Calculated properties

We ran PBEsol+DMFT on a (100) thin film of AgPdF4 (~11 Å slab cut parallel to {110} of the tetragonal parent structure, with Cl occupying the outermost F sites) and found that its computed band gap is 0.00 eV.

When Ba3Sr3Ta2N6 (Pm) is calculated with hybrid DFT (HSE06), the density is 5.949 g/cm³, the mean distance to the nearest neighbour is 2.254 Å, the lattice constant a is 7.283 Å, the lattice constant b is 5.650 Å, the lattice constant c is 7.684 Å and the β of the conventional cell is 98.39 °.

We ran hybrid DFT (HSE06) on the (100) surface of MgPd5Zn2 (I4/mmm) (4.1 Å film) (remark: doubtful: it includes the strain energy of another functional's geometry) and found that its surface energy is 1.33 J/m2.

We ran DFT (PBEsol) on a (10-10) film of Y4PdZn2Al (about 7 Å thick ({211} on the underlying cubic axes), with In for the outermost Al) and found that its density of states within about 0.2 eV of the Fermi level is 0.907 states/eV per atom.

We ran DFT (r2SCAN) on Cu5Zr3 (No. 123) and found that its lattice constant a is 3.252 Å, its lattice constant c is 11.92 Å, its density is 7.792 g/cm³, its mean distance to the nearest neighbour is 2.674 Å and its mean distance from Zr to its 9 nearest neighbours is 2.792 Å.

When the (101) surface of Ag5Se4 (I4/m) (11.8 Å film) is calculated with DFT (r2SCAN) (remark: doubtful: it includes the strain energy of another functional's geometry), the surface energy is 0.08 J/m2.

When HgZn5Se4Te2 (No. 157) is calculated with Stillinger-Weber (force field), the volume is 25.6 Å³/atom.

We ran BEEF-vdW on Ag3MgCa2 (No. 164) and found that its density of states within about 0.4 eV of the Fermi level is 0.525 states/eV per atom.